Calculations on the (110) face of Y3Ru2Zn (P4/mmm) (d_slab = 7.2 Å) with BEEF-vdW yield a density of states N(E) averaged over approximately EF ± 0.2 eV of 0.973 states/eV per atom.

Calculations on YVGe (P4/nmm) with r²SCAN (remark: doubtful) yield a density of states N(E) averaged over approximately EF ± 0.2 eV of 0.450 states/eV per atom.

Calculations on the (110) face of La2Sb (Pnma) (d_slab = 8.1 Å) with r²SCAN+D4+SOC yield a density of states N(E) averaged over approximately EF ± 0.2 eV of 0.921 states/eV per atom.

With optPBE-vdW, we obtain for a thin film exposing the (110) face of Ca5PdAu4 (approximately 8 Å thick, with Cu on the outermost Au sites) a density of states N(E) averaged over approximately EF ± 0.2 eV of 0.590 states/eV per atom.

With LDA, we obtain for the (11-20) face of SrMgZn2Ge2 (P-3m1) (d_slab = 4.3 Å) a density of states N(E) averaged over approximately EF ± 0.2 eV of 0.225 states/eV per atom.

With HSE, we obtain for the (001) face of ZrNiGe (P4/nmm) (d_slab = 12.8 Å) a density of states N(E) averaged over approximately EF ± 0.2 eV of 0.214 states/eV per atom.

With rMS-RPBEl, we obtain for the (110) face of AgIn5 (P4/mmm) (d_slab = 6.9 Å) (remark: doubtful) a density of states N(E) averaged over approximately EF ± 0.2 eV of 0.318 states/eV per atom.

With optB86b-vdW, we obtain for the (100) face of Au2Ag3Zn6 (C2/m) (d_slab = 12.5 Å) a density of states N(E) averaged over approximately EF ± 0.2 eV of 0.296 states/eV per atom.

Calculations on the (100) face of Hf2CuGa2 (P4/mbm) (d_slab = 9.5 Å) with LDA (remark: doubtful) yield a density of states N(E) averaged over approximately EF ± 0.2 eV of 0.665 states/eV per atom.

Calculations on Pd6Ge2S (P-62m) with r²SCAN+SOC yield a density of states N(E) averaged over approximately EF ± 0.2 eV of 0.351 states/eV per atom.

Calculations on the (010) face of Ag5Cu (Cm) (d_slab = 7.1 Å) with GGA-PBEsol (remark: doubtful) yield a density of states N(E) averaged over approximately EF ± 0.2 eV of 0.285 states/eV per atom.

With r²SCAN+SOC, we obtain for the (110) face of Zr2Pt3Si4 (Cmce) (d_slab = 10.1 Å) a density of states N(E) averaged over approximately EF ± 0.2 eV of 0.326 states/eV per atom.

Calculations on PdAu3Cu2In3 (P-62m) with vdW-DF3-opt1 yield a density of states N(E) averaged over approximately EF ± 0.2 eV of 0.355 states/eV per atom.

Calculations on the (11-20) face of NiAgCu4Al2 (R3m) (d_slab = 8.3 Å) with r²SCAN (remark: doubtful) yield a density of states N(E) averaged over approximately EF ± 0.2 eV of 0.382 states/eV per atom.

With vdW-DF-cx, we obtain for LuHCl (R-3m) a density of states N(E) averaged over approximately EF ± 0.2 eV of 0.144 states/eV per atom.

With r²SCAN, we obtain for the (10-10) surface of Sc3RhIn3Sn2 (P-62m) (12.7 Å film) a density of states N(E) averaged over approximately EF ± 0.2 eV of 0.475 states/eV per atom.